DFT results

With r2SCAN, we obtain for Al2IrLi [Fm-3m, cubic] an unscreened Drude plasma frequency ħω_p of 7.25 eV, an energy of the lowest plasmon mode of 3.83 eV, an above-plasmon transparency window width of 0.00 eV, a negative of the ratio of the real to the imaginary part of the permittivity at 633 nm of 1.8, a total solar absorptance of an opaque surface of 29 % and a light transmittance τv of a 10 nm layer of 57 %.
Calculations on ZnRu2Nb2 [Cmcm, orthorhombic] with r2SCAN yield an unscreened Drude plasma frequency ħω_p of 3.48 eV, a minimum unscreened plasma energy over polarizations of 2.59 eV, an energy of the lowest plasmon mode of 15.65 eV, a total solar absorptance of an opaque surface of 41 %, a light transmittance τv of a 10 nm layer of 12 % and a hyperbolic window width of 0.00 eV.
Calculations on Na2RbTe2 [P21/m, monoclinic] with r2SCAN+rVV10 yield an unscreened Drude plasma frequency ħω_p of 2.16 eV, a minimum unscreened plasma energy over polarizations of 0.02 eV, an energy of the lowest plasmon mode of 1.50 eV, an interband transition threshold of 2.47 eV, an above-plasmon transparency window width of 0.97 eV and a total solar absorptance of an opaque surface of 77 %.
With r2SCAN, we obtain for Ca3Ag8 [C2/m] an unscreened Drude plasma frequency ħω_p of 5.12 eV, a minimum unscreened plasma energy over polarizations of 4.04 eV, an energy of the lowest plasmon mode of 3.70 eV, an above-plasmon transparency window width of 0.00 eV, a negative of the ratio of the real to the imaginary part of the permittivity at 633 nm of 1.3 and a total solar absorptance of an opaque surface of 24 %.